RPBE on rescaled r2SCAN geometries gives cleavage through a sheet of interstitial H in the (100) plane of Ir [Fm-3m] (13.54 H per nm² or 1 per primitive cell of the plane, neutral cell, cut between atomic planes 1.92 Å apart) (remark: not checked against measurements) a change in work of separation per H solute atom vs. the undoped crystal, without surface relaxation of -1.80 eV, a critical stress σc for rigid cleavage, estimated at the r²SCAN peak-stress opening of 18.9 GPa and a relative shift of the maximum traction from the pure-crystal value, estimated at the opening of maximum traction in r2SCAN of -55.2 %.